Calculated properties

ωB97M(2) with measured sublimation enthalpies run on reaction Pt(CH3)2(CO)2(g) + 3/2 N2H4(g) → Pt(s) + 2 CO(g) + 2 H2(g) + 3/2 N2(g) + 2 CH4(g) (remark: the same calculation in ωB97M-V missed its lab check) finished: enthalpy of reaction at 298 K = -2.72 eV
CCSD(T) with measured sublimation enthalpies run on reaction Ru(C6H6)(chd)(g) + 17/2 CH3OH(g) → Ru(s) + 17/2 CO(g) + 12 CH4(g), chd: 1,3-cyclohexadiene finished: enthalpy of reaction at 298 K = -4.03 eV
CCSD(T) with measured sublimation enthalpies and rev-vdW-DF2's formation energy of the solid run on reaction 2 Ti(N(CH3)2)2Cl2(g) + 4 SiH2I2(g) → TiSi2(s) + TiCl4(g) + 2 SiI4(g) + 4 CH3NCH2(g) + 6 H2(g) finished: enthalpy of reaction at 298 K = 4.86 eV
ωB97M-V with measured sublimation enthalpies run on reaction Ir(EtCp)(chd)(g) + 3/4 O2(g) → Ir(s) + cyclo[C(CHCH3)CHCHCHCH](g) + C6H6(g) + 3/2 H2O(g), chd: 1,3-cyclohexadiene (remark: this method missed its lab check) finished: enthalpy of reaction at 298 K = -2.96 eV
CCSD(T) with measured sublimation enthalpies and rev-vdW-DF2's formation energy of the solid run on reaction MoF6(g) + 7 Si2Cl6(g) → MoSi2(s) + 21/2 SiCl4(g) + 3/2 SiF4(g) finished: enthalpy of reaction at 298 K = -12.00 eV
ωB97M-V with measured sublimation enthalpies run on reaction Rh(C2H4)2(acac)(g) + 7 NH3(g) → Rh(s) + 7 HCN(g) + 2 CO(g) + 29/2 H2(g), acac: acetylacetonate (remark: this method missed its lab check) finished: enthalpy of reaction at 298 K = 14.01 eV